DFT results

B3LYP-D4/C-PCM run on transition state of the aqueous hydrolytic cleavage of Mo-O in MoO2(OH)-OMoO2OH (MoO3 model cluster), 1 further explicit water, in pure water, hydrolysis; at this point: Mo-O breaks and 2 H transfers finished: length of the Mo–O bond to the leaving group = 2.516 angstrom, absolute value of the imaginary frequency = 690 cm-1